First-principles data

An O atom (bonded to 3 In; 3.29 Å from the defect) at an O vacancy holding one H (charge -1; as H on metal; the missing O was bonded to 3 In and 1 Zn; nearest metals Zn at 1.6 Å, In at 2.0 Å, In at 2.3 Å, In at 2.5 Å and Ga at 3.6 Å) in non-crystalline InGaZnO4 was studied in r²SCAN (remark: such values missed their lab check; a learned potential made the glass; metals trap two of the electrons, and in HSE06 such forms are almost never as stable as charge +1), where its electric quadrupole coupling constant C_Q of the O-17 nucleus equals 4.73 MHz and its quadrupolar asymmetry parameter η_Q equals 0.27.